Computed values

Crystal; Case; Theory; Remark; Result
reaction PhEt* → cyclo[C(CHCH3)CHCHCHCHCH]* + H* on Ru(0001); PhEt: ethylbenzene; harmonic transition-state theory on r2SCAN+rVV10//rev-vdW-DF2; the same calculation in rev-vdW-DF2 missed its lab check on barriers; "200 °C forward rate constant, log10(k/s⁻¹) 12.1; 300 °C forward rate constant, log10(k/s⁻¹) 12.2; 400 °C forward rate constant, log10(k/s⁻¹) 12.3; base-10 logarithm of the per-site reverse rate constant in s⁻¹ at 300 °C and unit coverages 5.8; log₁₀ of the surface reaction probability per collision from the gas phase at 300 °C 0.0"
surface reaction Al(CH3)Cl_ads → AlCl_ads + CH3_ads over Mo(110); -; harmonic transition-state theory on r2SCAN+rVV10//rev-vdW-DF2; "the same calculation in rev-vdW-DF2 missed its lab check on barriers; a pose with a barely broken bond is lower"; "200 °C forward rate constant, log10(k/s⁻¹) 9.4; 300 °C forward rate constant, log10(k/s⁻¹) 9.8; 400 °C forward rate constant, log10(k/s⁻¹) 10.1"